Calculated properties

LiAgCl2 (Pmmn) by PBE0@PBE -> calculated energy gap 4.48 eV
orthorhombic TiMoTe4 (Pmn2_1), two-dimensional structure, 1-layer slab by vdW-DF-cx -> average DOS within approximately ±0.2 eV of the Fermi level 0.788 states/eV per atom
hexagonal ordered Nb0.5Ta0.5MoS4 (P-6m2) by PW91 -> average DOS within approximately ±0.4 eV of the Fermi level 0.347 states/eV per atom
orthorhombic BaCa2F6 (Immm) by PET-MAD-S 1.6 (machine-learned potential) -> enthalpy of formation -4.20 eV per atom
tetragonal Ti2ZrCN2 (I4mm), (110)-oriented surface, 8.7-Å-thick slab by vdW-DF-cx (remark: doubtful: it includes the strain energy of another functional's geometry) -> surface formation energy 1.73 J/m2
rhombohedral GdY2Fe9 (R3m) by PBE -> total magnetic moment per atom 2.02 Bohr magnetons per atom
hexagonal MoSSe (P-6m2), neutral sulfur antisite on the molybdenum site (S_Mo) (next to 6 Se), supercell of 24 atoms by r²SCAN+D3(BJ) -> mean radial displacement of the defect's first coordination shell (positive outward) 0.050 angstrom, largest displacement of a host atom 0.100 angstrom
InGa2Al2Sb5 (R3m), (11-20) surface, 6.7 Å film by r2SCAN -> electron affinity χ 4.62 eV
trigonal ordered LiSe0.25S0.75 (P3m1) by GW (G₀W₀@PBE) -> calculated energy gap 2.04 eV
YTaSi2 (Pmc21), (010) surface, 5.3 Å film by r2SCAN -> average DOS within approximately ±0.2 eV of the Fermi level 0.769 states/eV per atom
Zr3Cu4Si2 (P31m), As substituting for Si, 1 in 6 by LDA -> average DOS within approximately ±0.4 eV of the Fermi level 0.419 states/eV per atom
orthorhombic Ba4BiP (Cmcm) by PBEsol -> average DOS within approximately ±0.4 eV of the Fermi level 0.618 states/eV per atom
tetragonal YBa2Cu3O6 (P4/mmm), (101)-oriented surface, 11.1-Å-thick slab by PW91 (remark: doubtful: it includes the strain energy of another functional's geometry) -> surface formation energy 0.85 J/m2
monoclinic In5GaSe4S2 (Cm), two-dimensional structure, number of layers: 2 by r²SCAN+D3(BJ) -> average nearest-neighbour interatomic distance 2.550 angstrom, thickness excluding van der Waals radii 13.73 angstrom, mean layer spacing 8.346 angstrom
monoclinic Ni3Sn4 (C2/m), (110)-oriented surface, 7.6-Å-thick slab by LDA -> average DOS within approximately ±0.2 eV of the Fermi level 0.663 states/eV per atom
triclinic ordered Sn0.375Si0.625 (P1) by LDA -> average DOS within approximately ±0.4 eV of the Fermi level 0.178 states/eV per atom